{"compound": "tetragonal Pb4Hf3O10", "space_group": "I4/mmm, no. 139", "system": "on the lattice of Ba4Hf3O10", "method": "mTASK", "calculated band gap [eV]": 3.57}